crystal, space group, method, remark, result
Nb3B2, P4/mbm, r2SCAN, -, average volume per atom 13 Å³/atom
InAlS₃, C2/m, GW (G₀W₀@PBEsol), -, theoretical bandgap 2.7 eV
La2Pd2Au3, C2/m, PET-OMAD-S (machine-learned potential), -, frequency of the lowest Γ-point optical mode (negative values denote imaginary frequencies) 39.51 1/cm
Au₂InBi, P-6m2, TM, doubtful: it includes the strain energy of another functional's geometry, ΔH_mix relative to AuBi (P63/mmc) and AuIn (P63/mmc) 14.63 meV per atom